First-principles data

| Formula | System | Theory | Remark | Result |
|---|---|---|---|---|
| decomposition of adsorbed CHCCHC(C)CHC to adsorbed CCHC(C)CHC and adsorbed CH on the Ru(10-11) surface | - | rev-vdW-DF2 | this method missed its lab check | activation energy (Ea) relative to the adsorbed reactant state 0.63 eV |
| V lattice-matched in-plane to an Mo(110) substrate | - | PBEsol | the same calculation in r2SCAN+rVV10 missed its lab check on wetting | formation energy per atom of monolayer 1 relative to the unstrained bulk metal (negative = wetting) -0.18 eV; formation energy per atom of monolayer 2 relative to the unstrained bulk metal -0.09 eV; formation energy per atom of monolayer 3 relative to the unstrained bulk metal -0.03 eV; excess surface energy of the monolayer-covered substrate over the bare substrate, bulk-metal reference -0.41 J/m2; energy of the substrate-capped first monolayer relative to the uncapped overlayer, per film atom -0.17 eV |
| isolated system of one neutral helium atom and one neutral oxygen atom | lowest electronic state found, positive if the O end is positive | scalar-relativistic r²SCAN | - | dipole moment function μ(R) at R = 1.2 Å -1.46 D; dipole moment function μ(R) at R = 1.3 Å -0.66 D; dipole moment function μ(R) at R = 1.4 Å -0.53 D; dipole moment function μ(R) at R = 1.5 Å -0.42 D; dipole moment function μ(R) at R = 1.6 Å -0.32 D; dipole moment function μ(R) at R = 1.8 Å -0.18 D |
| an isolated pair of neutral O and Os atoms | lowest electronic state found, relative to the separate atoms | scalar-relativistic CCSD(T) | not checked against measurements | interaction energy at a separation of 0.2 Å 9483.9 eV; interaction energy at a separation of 0.3 Å 3778.8 eV; interaction energy at a separation of 0.35 Å 2516.4 eV; interaction energy at a separation of 0.4 Å 1733.2 eV; interaction energy at a separation of 0.45 Å 1231.9 eV; interaction energy at a separation of 0.5 Å 895.1 eV |
| beta-Si3N4 | Au_{i} center, charge 0, spin 1/2, about C3h symmetry, nucleus: Si with 4 N at 1.73 to 1.77 Å, 2.7 Å from the atom with the most spin, mean of 3 alike | r²SCAN on HSE06 geometries | the isotropic part lacks core polarization | isotropic ²⁹Si hyperfine parameter A_iso 5.11 MHz; A_dip(²⁹Si) (A∥ = A_iso + 2A_dip) -0.63 MHz |
| decomposition of adsorbed CF3C(O)2CHC(O)CF(O)O to adsorbed CF3C(O)2CHCO and adsorbed OCFO on the Cu(111) surface | - | RPBE//rev-vdW-DF2 | not checked against measurements | reaction energy with each species adsorbed separately -1.85 eV |
| InGaZnO4 in a low-density amorphous state at 5.24 g/cm³ | Zn atom (bonded to 4 O; 3.40 Å from the defect) at interstitial H (charge -1; as H on metal; nearest metals Zn at 1.6 Å, Zn at 1.7 Å, In at 3.3 Å, Zn at 3.4 Å and Zn at 3.4 Å) | LAK on r²SCAN geometries | such values missed their lab check; a learned potential made the glass; usually not the lowest form at this charge | C_Q(⁶⁷Zn) -16.5 MHz |
| gaseous MnO2 | name: manganese dioxide | binary-encounter-Bethe (BEB) theory on Hartree-Fock orbitals with an ωB97M-V threshold | not checked against measurements; its ionization threshold is unsure; Hartree-Fock's electronic state may differ from DFT's | peak total electron-impact ionisation cross-section 5.35 Å²; electron energy at which the ionization cross section peaks 108 eV |
| amorphous In-Ga-Zn oxide (In:Ga:Zn = 5:1:3) | O atom (bonded to 1 In and 3 Zn at 1.94 to 2.23 Å), defect-free, quenched sample 2 | LAK on r²SCAN geometries | such values missed their lab check; a learned potential made the glass | C_Q(¹⁷O) 3.31 MHz |
| SiO2(101) surface in the α-cristobalite phase with a silanol number of 4.9 OH/nm² (single silanols) | etch step (*O)3Si(CF3) + HF(g) → (*O)2SiF(CF3) + *OH (HF breaking the Si-O back bond), 1.63 nm² cell | RPBE//r²SCAN+rVV10 | r2SCAN+rVV10 missed its lab check on barriers | ΔE‡ relative to the adsorbed reactants 1.50 eV; transition-state energy relative to the separated reactants 1.27 eV; ΔE‡_rev 1.37 eV |
| bare Co(0001) | ordered monolayer of the thiol C2H6S (R-SH → RS* + ½ H2, R = ethyl), 4.76 molecules per nm², 1 per cell | BEEF-vdW on rev-vdW-DF2 geometries | not checked against measurements; uncertain by about 0.2 μB | adsorption-induced change in the spin magnetic moment of the ferromagnetic slab -0.4 μB per molecule |
| OH-covered Cu2O(100) (5.6 bridging OH per nm²), a model for native Cu oxide | reaction Ru(EtCp)2 → C14H17Ru* + H* (by C-H scission, and then H2O leaves to the gas; Ru(EtCp)2 = bis(ethylcyclopentadienyl)ruthenium) at a full inhibitor layer of ethanol (bound by EtOH + OH* → C2H5O* + H2O; 5.6 per nm²), less one molecule per cell,, 1.43 nm² cell, gas at 10 Pa | transition-state theory on HSE06-D3(BJ)//r²SCAN+rVV10 | not checked against measurements; from a constrained structure, not a true saddle; the highest top is that of the by-product's leaving; with estimated vibrations | log10 of the site-normalized net reaction rate in s⁻¹ at 150 °C, with competing channels neglected -15.3; log10 of the site-normalized net reaction rate in s⁻¹ at 250 °C, with competing channels neglected -12.4; log10 of the site-normalized net reaction rate in s⁻¹ at 350 °C, with competing channels neglected -10.5 |
| α-GaN | v_{Ga}-Si_{Ga} pair, charge 0, spin 1, about C1 symmetry, nucleus: Ga with 4 N at 1.93 to 1.95 Å, 3.89 Å from the atom with the most spin, mean of 2 alike | DD-PBE0 on HSE06 geometries | the ground state is unsure; the isotropic part lacks core polarization | gallium-69 contact hyperfine constant -48.2 MHz; anisotropic part (A∥ − a_iso)/2 of the ⁶⁹Ga hyperfine interaction 0.39 MHz |
| Si-doped Σ7 (321)[-111] symmetric tilt grain boundary in fcc Ir | one solute atom per 0.83 nm² | PBEsol | only its sign in r2SCAN was checked against measurements | Rice-Wang change in work of separation per solute atom, solute at its most stable site on either fracture surface (negative if embrittling) -1.13 eV |
| SiH3-GeH3 + HO2⁻ reaction in aqueous solution (Si–Ge bond oxidation, SiGe cluster model) | 3 further explicit waters, etchant at 1 mol/L, multistep oxidation | LC-ωPBE-D3(BJ)/SMD//B3LYP-D4 | this method missed its lab check | G(reactant complex) − G(separated reactants) at 25 °C 16.5 kJ/mol; free energy of the Si–O bond-forming transition state TS1 relative to the isolated reactants at 25 °C 38.0 kJ/mol; Gibbs free energy of the intermediate (adduct) relative to the separated reactants at 25 °C 25.5 kJ/mol; ΔG(TS2) vs. separated reactants (Ge–O forming, Si–Ge and O–O breaking, 25 °C) 72.3 kJ/mol; relative free energy of the product complex (PC) at 25 °C, with the sum of the isolated reactants set to zero -416.4 kJ/mol |
| Sc-doped wurtzite AlN with Sc on 50% of cation sites, filling adjacent (0001) planes one after another | stress-free, Al24Sc24N48 cell, single domain | LDA | - | e33 piezoelectric coefficient 2.04 C/m2; e31 piezoelectric coefficient -0.60 C/m2; e15 piezoelectric coefficient -0.33 C/m2; e31,f piezoelectric coefficient of a substrate-clamped film -2.01 C/m2 |